Calculations on As1 S2 Sb2 in C2/m, #12 (at 1 GPa) with r²SCAN+D3(BJ) yield a calculated Eg^dir of 0.501 eV. With r2SCAN meta-GGA, we obtain for Al1 As2 Ba1 Cu1 in I-4m2, #119 an atomic volume of 22.1 Å^3/atom.